Calculated properties

1. free pair of neutral tellurium atoms, lowest electronic state found, relative to the separate atoms: scalar-relativistic ωB97M-V (remark: not checked against measurements) interaction energy (2.4 Å apart) -2.489 eV
2. isolated Kr⁰–Pd⁰ atom pair, lowest electronic state found, relative to the separate atoms: scalar-relativistic r2SCAN (remark: not checked against measurements) interaction energy (0.7 Å apart) 810.8 eV, interaction energy (0.8 Å apart) 500.1 eV, interaction energy (0.9 Å apart) 306.5 eV, interaction energy (1 Å apart) 187.9 eV, interaction energy (1.1 Å apart) 116.9 eV, interaction energy (1.2 Å apart) 73.95 eV
3. isolated Be⁰–W⁰ atom pair, lowest electronic state found, relative to the separate atoms: scalar-relativistic CCSD(T) (remark: not checked against measurements) interaction energy (0.45 Å apart) 648.0 eV, interaction energy (0.5 Å apart) 472.7 eV, interaction energy (0.6 Å apart) 266.7 eV
4. isolated As⁰–W⁰ atom pair, lowest electronic state found, relative to the separate atoms: scalar-relativistic Hartree-Fock (remark: not checked against measurements; lacks spin-orbit coupling, which matters here) interaction energy (1 Å apart) 192.5 eV, interaction energy (1.1 Å apart) 124.6 eV, interaction energy (1.2 Å apart) 81.93 eV, interaction energy (1.3 Å apart) 53.62 eV, interaction energy (1.4 Å apart) 35.31 eV, interaction energy (1.5 Å apart) 22.96 eV
5. isolated Fe⁰–Tc⁰ atom pair, lowest electronic state found, relative to the separate atoms: scalar-relativistic Hartree-Fock (remark: not checked against measurements) interaction energy (0.6 Å apart) 995.0 eV, interaction energy (0.7 Å apart) 535.6 eV, interaction energy (0.8 Å apart) 299.7 eV, interaction energy (0.9 Å apart) 175.6 eV, interaction energy (1 Å apart) 106.3 eV, interaction energy (1.1 Å apart) 66.08 eV
6. free pair of neutral chromium atoms, lowest electronic state found, relative to the separate atoms: scalar-relativistic PBE0 (remark: not checked against measurements) interaction energy (1.8 Å apart) 0.248 eV
7. isolated Ne⁰–Kr⁰ atom pair, lowest electronic state found, relative to the separate atoms: scalar-relativistic ωB97M-V (remark: the same calculation in r2SCAN missed its lab check on noble gases' repulsion below 80 eV) interaction energy (1 Å apart) 64.78 eV, interaction energy (1.1 Å apart) 44.43 eV, interaction energy (1.2 Å apart) 31.76 eV, interaction energy (1.3 Å apart) 23.25 eV, interaction energy (1.4 Å apart) 17.08 eV, interaction energy (1.5 Å apart) 12.43 eV
8. isolated He⁰–Na⁰ atom pair, lowest electronic state found, relative to the separate atoms: scalar-relativistic r2SCAN (remark: not checked against measurements) interaction energy (1.2 Å apart) 4.384 eV, interaction energy (1.3 Å apart) 2.891 eV, interaction energy (1.4 Å apart) 1.938 eV, interaction energy (1.5 Å apart) 1.329 eV, interaction energy (1.6 Å apart) 0.938 eV, interaction energy (1.8 Å apart) 0.518 eV
9. an isolated pair of neutral Mg and Mo atoms, lowest electronic state found, relative to the separate atoms: scalar-relativistic PBE0 (remark: not checked against measurements) interaction energy (0.5 Å apart) 1006.7 eV, interaction energy (0.6 Å apart) 557.5 eV, interaction energy (0.7 Å apart) 334.0 eV, interaction energy (0.8 Å apart) 215.5 eV, interaction energy (0.9 Å apart) 143.7 eV, interaction energy (1 Å apart) 96.99 eV
10. isolated Te⁰–Bi⁰ atom pair, lowest electronic state found, relative to the separate atoms: scalar-relativistic r2SCAN (remark: not checked against measurements; lacks spin-orbit coupling, which matters here) interaction energy (1.2 Å apart) 161.9 eV, interaction energy (1.3 Å apart) 107.3 eV, interaction energy (1.4 Å apart) 71.88 eV, interaction energy (1.5 Å apart) 48.28 eV, interaction energy (1.6 Å apart) 32.20 eV, interaction energy (1.8 Å apart) 13.29 eV
11. an isolated pair of neutral Tc and La atoms, lowest electronic state found, relative to the separate atoms: scalar-relativistic LDA (remark: not checked against measurements) interaction energy (0.35 Å apart) 8952.1 eV, interaction energy (0.4 Å apart) 6172.6 eV, interaction energy (0.45 Å apart) 4442.1 eV, interaction energy (0.5 Å apart) 3278.8 eV, interaction energy (0.6 Å apart) 1845.1 eV, interaction energy (0.7 Å apart) 1057.6 eV
12. an isolated pair of neutral V and Rh atoms, lowest electronic state found, relative to the separate atoms: scalar-relativistic ωB97M-V (remark: not checked against measurements) interaction energy (1.2 Å apart) 34.86 eV, interaction energy (1.3 Å apart) 18.89 eV, interaction energy (1.4 Å apart) 9.145 eV, interaction energy (1.5 Å apart) 3.408 eV, interaction energy (1.6 Å apart) 0.168 eV, interaction energy (1.8 Å apart) -2.369 eV
13. isolated Ar⁰–Mn⁰ atom pair, lowest electronic state found, relative to the separate atoms: scalar-relativistic Hartree-Fock (remark: not checked against measurements) interaction energy (0.2 Å apart) 8622.9 eV, interaction energy (0.25 Å apart) 5427.5 eV, interaction energy (0.3 Å apart) 3558.3 eV, interaction energy (0.35 Å apart) 2414.3 eV, interaction energy (0.4 Å apart) 1681.7 eV, interaction energy (0.45 Å apart) 1209.3 eV
14. isolated Pt⁰–Pb⁰ atom pair, lowest electronic state found, relative to the separate atoms: scalar-relativistic CCSD(T) (remark: not checked against measurements) interaction energy (0.45 Å apart) 8297.4 eV, interaction energy (0.9 Å apart) 619.0 eV, interaction energy (1 Å apart) 389.6 eV, interaction energy (1.1 Å apart) 250.0 eV
15. an isolated pair of neutral K and Y atoms, lowest electronic state found, relative to the separate atoms: scalar-relativistic ωB97M-V (remark: not checked against measurements) interaction energy (2 Å apart) 4.594 eV, interaction energy (2.2 Å apart) 2.448 eV, interaction energy (2.4 Å apart) 1.359 eV, interaction energy (2.6 Å apart) 0.770 eV, interaction energy (2.8 Å apart) 0.432 eV, interaction energy (3 Å apart) 0.245 eV
16. isolated La⁰–Os⁰ atom pair, lowest electronic state found, relative to the separate atoms: scalar-relativistic Hartree-Fock (remark: not checked against measurements; lacks spin-orbit coupling, which matters here) interaction energy (1.1 Å apart) 203.8 eV, interaction energy (1.2 Å apart) 126.5 eV, interaction energy (1.3 Å apart) 78.30 eV, interaction energy (1.4 Å apart) 48.04 eV, interaction energy (1.5 Å apart) 28.94 eV, interaction energy (1.6 Å apart) 16.96 eV
17. an isolated pair of neutral Re and Pb atoms, lowest electronic state found, relative to the separate atoms: scalar-relativistic MP2 (remark: not checked against measurements; lacks spin-orbit coupling, which matters here) interaction energy (2.2 Å apart) 0.542 eV, interaction energy (2.4 Å apart) -0.813 eV
18. isolated B⁰–Co⁰ atom pair, lowest electronic state found, relative to the separate atoms: scalar-relativistic r2SCAN (remark: not checked against measurements; r2SCAN's free Co atom has a configuration that isn't the lowest in CCSD(T)) interaction energy (1.2 Å apart) 1.998 eV, interaction energy (1.3 Å apart) -0.562 eV, interaction energy (1.4 Å apart) -2.159 eV
19. an isolated pair of neutral Nb and Sn atoms, lowest electronic state found, relative to the separate atoms: scalar-relativistic ωB97M-V (remark: not checked against measurements) interaction energy (2.4 Å apart) -1.331 eV
20. isolated Ga⁰–Ru⁰ atom pair, lowest electronic state found, relative to the separate atoms: scalar-relativistic LDA (remark: not checked against measurements) interaction energy (1.3 Å apart) 33.17 eV, interaction energy (1.4 Å apart) 19.70 eV, interaction energy (1.5 Å apart) 10.89 eV, interaction energy (1.6 Å apart) 5.039 eV, interaction energy (1.8 Å apart) -0.915 eV, interaction energy (2 Å apart) -2.988 eV
21. an isolated pair of neutral B and Sr atoms, lowest electronic state found, relative to the separate atoms: scalar-relativistic MP2 (remark: not checked against measurements) interaction energy (0.9 Å apart) 68.96 eV, interaction energy (1 Å apart) 44.19 eV, interaction energy (1.1 Å apart) 28.66 eV, interaction energy (1.2 Å apart) 19.02 eV, interaction energy (1.3 Å apart) 13.00 eV, interaction energy (1.4 Å apart) 9.158 eV
22. an isolated pair of neutral Sr and Mo atoms, lowest electronic state found, relative to the separate atoms: scalar-relativistic Hartree-Fock (remark: not checked against measurements) interaction energy (0.8 Å apart) 499.8 eV, interaction energy (0.9 Å apart) 319.5 eV, interaction energy (1 Å apart) 206.7 eV, interaction energy (1.1 Å apart) 134.7 eV, interaction energy (1.2 Å apart) 89.31 eV, interaction energy (1.3 Å apart) 60.25 eV
23. isolated Si⁰–W⁰ atom pair, lowest electronic state found, relative to the separate atoms: scalar-relativistic MP2 (remark: not checked against measurements) interaction energy (0.25 Å apart) 9694.7 eV, interaction energy (0.3 Å apart) 6162.7 eV, interaction energy (0.6 Å apart) 804.2 eV, interaction energy (0.7 Å apart) 472.7 eV, interaction energy (0.8 Å apart) 293.3 eV
24. an isolated pair of neutral B and Si atoms, lowest electronic state found, relative to the separate atoms: scalar-relativistic MP2 (remark: not checked against measurements) interaction energy (1.3 Å apart) 4.637 eV, interaction energy (1.5 Å apart) -0.686 eV, interaction energy (1.6 Å apart) -2.073 eV